Relaxed structures from a DFT study of N on O's site next to Si on Zr's site in ZrO2 (P21/c); at a 4-fold site of O

They can include metastable forms, forms that only their symmetry keeps from distorting, and reference structures, such as a clean host or a free molecule. Many lattices were held, and may come from another functional. Learned potentials proposed many of the starting structures, and made any amorphous part.

A supercell with the defect (1 N, 47 O, 1 Si and 23 Zr atoms, charge -1), relaxed in r2SCAN:
72
Lattice="-6.0151 5.2249 5.2704 -6.0151 -5.2249 5.2704 3.43 0 10.5114" pbc="T T T"
O -3.458 0.895 3.424
Zr -1.763 -0.228 3.716
Zr -4.698 2.368 4.138
Zr -4.723 -2.8 4.162
O -2.996 -1.689 4.512
O -1.097 1.285 5.131
O -5.843 -1.342 5.266
O -0.657 -1.255 5.393
O -5.773 3.935 5.405
O -3.945 -3.482 6.09
O -3.989 1.679 6.116
Zr -2.29 -2.347 6.363
Zr -7.252 2.698 6.382
Zr -2.181 2.867 6.362
Zr 0.056 0.237 6.775
O -3.654 -0.693 7.155
Si -4.658 0.661 7.234
N -6.284 1.15 7.681
O -1.489 1.351 7.742
O -6.681 -3.981 7.752
O -1.156 -1.333 7.981
O -6.211 3.849 8.041
O -6.338 -1.538 8.096
O -4.326 -4.313 8.678
O -9.448 0.936 8.679
O 0.819 0.902 8.675
O -4.036 1.171 8.701
Zr -7.718 -0.223 8.947
Zr 2.509 -0.248 9.016
Zr -2.551 -0.219 9.063
Zr -5.544 -2.858 9.412
Zr -5.571 2.421 9.451
O -3.833 -1.666 9.739
O -8.992 -1.724 9.788
O -3.866 3.596 9.798
O -7.158 1.333 10.402
O -1.905 1.269 10.399
O -1.463 -1.28 10.637
O -6.637 -1.239 10.675
O -4.752 -3.524 11.327
O -4.743 1.666 11.285
O 0.438 1.697 11.292
Zr -3.056 -2.375 11.635
Zr -3.049 2.833 11.63
Zr -0.738 0.207 12.03
Zr -11.144 0.199 12.056
Zr -5.982 0.242 12.063
O 0.916 -0.977 12.375
O -9.43 -0.925 12.401
O -4.273 -0.916 12.376
O -4.296 4.275 12.402
O -2.399 -3.883 13.034
O -2.334 1.322 12.958
O -7.567 1.366 13.019
O -1.896 -1.343 13.225
O -7.087 -1.328 13.284
O -1.935 3.876 13.285
O -5.22 0.911 13.924
Zr -8.647 -0.217 14.282
Zr -3.451 -0.215 14.27
Zr -6.371 -2.813 14.691
Zr -6.385 2.378 14.687
O -4.761 -1.639 15.011
O -4.733 3.541 15.016
O -2.931 1.414 15.436
O -2.813 -3.991 15.656
O -7.966 1.279 15.672
O -7.512 -1.274 15.926
O -5.605 1.674 16.56
Zr -3.862 -2.348 16.879
Zr -6.821 0.228 17.336
O -5.157 -0.927 17.639

A supercell with the defect (1 N, 47 O, 1 Si and 23 Zr atoms, charge -1), relaxed in HSE06:
72
Lattice="-6.0151 5.2249 5.2704 -6.0151 -5.2249 5.2704 3.43 0 10.5114" pbc="T T T"
O -3.453 0.907 3.41
Zr -1.769 -0.23 3.707
Zr -4.697 2.368 4.137
Zr -4.721 -2.802 4.161
O -3.003 -1.677 4.526
O -1.085 1.287 5.123
O -5.865 -1.367 5.25
O -0.664 -1.253 5.394
O -5.784 3.932 5.41
O -3.935 -3.488 6.074
O -3.984 1.687 6.111
Zr -2.279 -2.357 6.349
Zr -7.253 2.698 6.376
Zr -2.183 2.875 6.359
Zr 0.06 0.241 6.776
O -3.661 -0.68 7.172
Si -4.648 0.681 7.242
O -6.67 -3.991 7.743
N -6.275 1.155 7.688
O -1.473 1.354 7.733
O -1.173 -1.336 7.98
O -6.223 3.847 8.043
O -6.365 -1.555 8.105
O -4.317 -4.298 8.659
O -9.437 0.947 8.661
O 0.829 0.916 8.658
O -4.021 1.196 8.701
Zr -7.719 -0.226 8.944
Zr 2.502 -0.253 9.013
Zr -2.56 -0.221 9.058
Zr -5.543 -2.864 9.409
Zr -5.565 2.427 9.455
O -8.999 -1.713 9.8
O -3.843 -1.655 9.753
O -3.875 3.615 9.815
O -7.147 1.339 10.4
O -1.895 1.265 10.39
O -1.476 -1.281 10.637
O -6.649 -1.233 10.681
O -4.742 -3.54 11.309
O -4.738 1.658 11.274
O 0.444 1.679 11.274
Zr -3.06 -2.376 11.63
Zr -3.054 2.837 11.629
Zr -0.742 0.203 12.031
Zr -11.138 0.2 12.053
Zr -5.975 0.243 12.068
O 0.905 -0.987 12.388
O -9.433 -0.931 12.415
O -4.281 -0.932 12.393
O -4.306 4.261 12.417
O -2.384 -3.881 13.026
O -2.324 1.325 12.951
O -7.551 1.362 13.016
O -1.907 -1.34 13.225
O -7.097 -1.326 13.291
O -1.947 3.877 13.291
O -5.21 0.925 13.91
Zr -8.649 -0.217 14.281
Zr -3.458 -0.22 14.27
Zr -6.37 -2.817 14.691
Zr -6.38 2.375 14.69
O -4.781 -1.624 15.028
O -4.741 3.553 15.031
O -2.923 1.412 15.429
O -2.798 -4 15.646
O -7.954 1.28 15.665
O -7.525 -1.275 15.933
O -5.595 1.661 16.543
Zr -3.875 -2.353 16.873
Zr -6.814 0.231 17.338
O -5.163 -0.935 17.65

A supercell with the defect (1 N, 47 O, 1 Si and 23 Zr atoms, charge -1), relaxed in PBEsol:
72
Lattice="-6.0151 5.2249 5.2704 -6.0151 -5.2249 5.2704 3.43 0 10.5114" pbc="T T T"
O -3.458 0.896 3.422
Zr -1.764 -0.234 3.713
Zr -4.704 2.364 4.141
Zr -4.727 -2.808 4.16
O -2.999 -1.692 4.509
O -1.094 1.285 5.132
O -5.846 -1.347 5.262
O -0.66 -1.253 5.39
O -5.775 3.936 5.404
O -3.943 -3.482 6.087
O -3.984 1.687 6.115
Zr -2.286 -2.342 6.361
Zr -7.251 2.709 6.378
Zr -2.178 2.873 6.363
Zr 0.053 0.245 6.774
O -3.632 -0.701 7.155
Si -4.663 0.654 7.236
N -6.294 1.159 7.685
O -1.488 1.354 7.746
O -6.679 -3.977 7.753
O -1.15 -1.335 7.98
O -6.214 3.849 8.039
O -6.338 -1.535 8.095
O -4.325 -4.314 8.676
O -9.449 0.934 8.677
O 0.82 0.902 8.672
O -4.043 1.153 8.721
Zr -7.723 -0.23 8.949
Zr 2.51 -0.254 9.012
Zr -2.544 -0.227 9.065
Zr -5.546 -2.864 9.412
Zr -5.575 2.417 9.453
O -3.829 -1.674 9.739
O -8.994 -1.725 9.789
O -3.865 3.589 9.794
O -7.156 1.331 10.403
O -1.902 1.268 10.402
O -1.461 -1.279 10.639
O -6.64 -1.237 10.674
O -4.752 -3.52 11.326
O -4.746 1.676 11.292
O 0.44 1.698 11.289
Zr -3.053 -2.368 11.633
Zr -3.048 2.842 11.63
Zr -0.742 0.216 12.031
Zr -11.144 0.206 12.056
Zr -5.986 0.25 12.062
O 0.916 -0.972 12.373
O -9.43 -0.921 12.401
O -4.275 -0.913 12.375
O -4.294 4.284 12.397
O -2.396 -3.881 13.034
O -2.333 1.326 12.959
O -7.565 1.367 13.02
O -1.899 -1.342 13.224
O -7.087 -1.328 13.283
O -1.938 3.876 13.284
O -5.219 0.907 13.925
Zr -8.644 -0.223 14.281
Zr -3.45 -0.221 14.267
Zr -6.373 -2.819 14.691
Zr -6.388 2.37 14.687
O -4.764 -1.638 15.013
O -4.732 3.537 15.012
O -2.931 1.409 15.438
O -2.813 -3.994 15.656
O -7.964 1.277 15.673
O -7.514 -1.272 15.926
O -5.604 1.679 16.559
Zr -3.864 -2.345 16.878
Zr -6.822 0.236 17.336
O -5.159 -0.926 17.639

A supercell with the defect (1 N, 47 O, 1 Si and 23 Zr atoms, charge -1), relaxed in RPBE:
72
Lattice="-6.0151 5.2249 5.2704 -6.0151 -5.2249 5.2704 3.43 0 10.5114" pbc="T T T"
O -3.467 0.882 3.442
Zr -1.761 -0.229 3.718
Zr -4.7 2.364 4.142
Zr -4.727 -2.801 4.164
O -2.988 -1.702 4.496
O -1.107 1.285 5.135
O -5.818 -1.313 5.284
O -0.649 -1.252 5.39
O -5.763 3.941 5.403
O -3.956 -3.47 6.11
O -3.997 1.681 6.132
Zr -2.295 -2.338 6.367
Zr -7.25 2.701 6.386
Zr -2.183 2.866 6.36
Zr 0.053 0.241 6.774
O -3.639 -0.712 7.135
Si -4.683 0.631 7.233
N -6.312 1.154 7.679
O -1.507 1.349 7.748
O -6.691 -3.965 7.759
O -1.136 -1.337 7.977
O -6.201 3.849 8.039
O -6.296 -1.511 8.083
O -4.338 -4.331 8.702
O -9.457 0.926 8.699
O 0.805 0.884 8.694
O -4.073 1.116 8.732
Zr -7.713 -0.219 8.947
Zr 2.512 -0.25 9.015
Zr -2.54 -0.227 9.063
Zr -5.546 -2.855 9.412
Zr -5.579 2.415 9.451
O -3.817 -1.687 9.722
O -8.984 -1.736 9.773
O -3.853 3.57 9.775
O -7.168 1.328 10.403
O -1.914 1.268 10.403
O -1.448 -1.279 10.638
O -6.627 -1.238 10.667
O -4.765 -3.503 11.349
O -4.757 1.689 11.312
O 0.433 1.714 11.311
Zr -3.054 -2.371 11.637
Zr -3.046 2.836 11.63
Zr -0.735 0.213 12.03
Zr -11.147 0.203 12.06
Zr -5.986 0.245 12.063
O 0.927 -0.963 12.36
O -9.422 -0.911 12.383
O -4.262 -0.896 12.355
O -4.282 4.297 12.379
O -2.411 -3.882 13.04
O -2.343 1.323 12.962
O -7.58 1.368 13.023
O -1.886 -1.346 13.226
O -7.075 -1.333 13.278
O -1.924 3.875 13.283
O -5.231 0.89 13.947
Zr -8.642 -0.222 14.282
Zr -3.442 -0.213 14.27
Zr -6.371 -2.817 14.691
Zr -6.388 2.373 14.687
O -4.737 -1.661 14.989
O -4.725 3.527 14.994
O -2.935 1.407 15.448
O -2.827 -3.984 15.661
O -7.977 1.275 15.679
O -7.498 -1.271 15.923
O -5.613 1.69 16.581
Zr -3.85 -2.336 16.879
Zr -6.825 0.233 17.34
O -5.146 -0.915 17.625
